Computed values

- CaIn2Pt4Y (11-20) surface (P-6m2, No. 187), 6.8 Å film: r²SCAN surface energy per unit area 1.18 J/m2